According to DFT (r2SCAN), Sr₂Zn in I4/mmm has a principal EFG component V_zz at the Sr site of 0.32 ×10²¹ V/m², a (V_xx − V_yy)/V_zz at the Sr site of 0.00, a modulus of the strontium nuclear quadrupole coupling e²Qq/h of 2.36 MHz, a highest nuclear quadrupole resonance frequency of strontium of 0.393 MHz, a principal EFG component V_zz at the Zn site of 0.23 ×10²¹ V/m² and a (V_xx − V_yy)/V_zz at the Zn site of 0.00.
At the DFT (r2SCAN) level, Zr₂CSe MAX phase shows a C11 of 285 GPa, a C12 of 85.2 GPa, a C13 of 96.1 GPa, a C33 of 308 GPa and a C44 of 128 GPa.
According to DFT (r2SCAN), Lu2Cu2O5 in Pna21 has a pressure derivative of the band gap of 4.3 meV/GPa, a computed change in band gap per unit volumetric strain of -0.60 eV, a computed direct-gap volume deformation potential a_V of -0.42 eV, a normalized volume derivative of the magnetic moment, (V/M)(dM/dV) of 0.08 and a bulk modulus of elasticity of 138 GPa.
At the r2SCAN+rVV10 level, Rb₂NaInAs₂ in Ibam shows a 4p orbital population per Rb atom (occupied states) of 6.0, a VBM-referenced center of mass of the occupied Rb 4p partial DOS of -11.95 eV, a 5s orbital population per In atom (occupied states) of 1.1, a VBM-referenced center of mass of the occupied In 5s partial DOS of -5.38 eV, a 5p orbital population per In atom (occupied states) of 1.8 and a 4s orbital population per As atom (occupied states) of 1.7.
At the DFT (r2SCAN) level, Na2LaHgF8 in P-1 shows a density-of-states mass of conduction electrons of 8.3 m0, a N_c at 300 K of 6e+20 per cm³, an energy difference from the first conduction band to the next with the same spin of 3.95 eV, a separation between E_c↑ and E_c↓ of 3.75 eV, a m_h of 12 m0 and a hole density-of-states effective mass of 9.5 m0.
According to DFT (r2SCAN), Ti₃ZnC in C2/m has a d_NN(Ti–C) of 2.06 Å and a shortest Zn–Zn distance of 2.51 Å.
At the r2SCAN+rVV10 level, niobium oxytrifluoride (NbOF₃) in Immm shows a d_NN(Nb–F) of 1.88 Å and a d_NN(Nb–O) of 1.91 Å.
According to DFT (r2SCAN), Zr₆PTe₂ in P6̄2m has an avg. Bader vol. (Zr) of 18.0 Å3, an avg. Bader vol. (P) of 21.8 Å3 and an avg. Bader vol. (Te) of 30.4 Å3.
At the r2SCAN+rVV10 level, Ni5SiTe2 in I4/mmm shows a bare intraband plasma frequency ħω_p of 3.40 eV, a minimum unscreened plasma energy over polarizations of 1.36 eV, a lowest plasmon energy ħω_pl of 18.75 eV, a plasmonic figure of merit −ε′/ε″ at 633 nm of 0.26, a solar absorptance of an opaque sample of 41 % and a light transmittance τ_v of a 10 nm layer of 25 %.
According to DFT (r2SCAN), FeCuP in P4/nmm has a CIE L* of 78, a CIELAB a* (+ red, − green) of 1, a colour coordinate b* of 11 and a CIELAB chroma C* of 11.
At the DFT (r2SCAN) level, Hf5ZrZn6 in Immm shows an avg. Bader vol. (Hf) of 16.7 Å3, an avg. Bader vol. (Zr) of 16.4 Å3 and an avg. Bader vol. (Zn) of 18.8 Å3.
At the r2SCAN+rVV10 level, C4H4Li2O6 in P21/c shows a density-of-states mass of conduction electrons of 2.5 m0, a N_c at 300 K of 9.8e+19 per cm³, a spacing of the two lowest CBs of 0.27 eV, a m_h of 3.4 m0, a hole density-of-states effective mass of 7.4 m0 and an effective valence band density of states (300 K) of 5.1e+20 per cm³.